Q: What does HSE06 give for TlLaSe2 in R-3m?
A: The average volume per atom is 33 A^3/atom.

Task: estimate the r2SCAN+rVV10 result for CaNi2AlO6 in C2, #5 (remark: the magnetic order is undecided).
Answer: net spin moment 0.0 μB/atom